Crystal & Space group & Method & Result \\
\hline
Ge2N & P1 & DFT-r2SCAN & formation energy 0.0 eV per atom \\
AuGeP & R3m, rhombohedral & r2SCAN+rVV10 & volume per atom 21 Å³/atom \\
chalcopyrite-type BeSiP₂ & - & DFT-r2SCAN & total magnetic moment per atom 0.0 μ_B/atom \\
SrCaAu₂As₂(201) surface & Pnnm, orthorhombic & r2SCAN+rVV10 & E_surf 0.9 J/m^2 \\
Be₃In₂O₄ & P4̄m2, tetragonal & DFT-r2SCAN & volume per atom 11 Å³/atom \\
BaAg₄O₃ & Pbcn, orthorhombic & DFT-r2SCAN & volume per atom 18 Å³/atom \\
CaPbBi₂O₈ & P2, monoclinic & DFT-HSE06 & calculated VBM–CBM gap 1.3 eV \\
AgAl₃O₅ & P6̄m2, hexagonal & DFT-r2SCAN & volume per atom 10 Å³/atom \\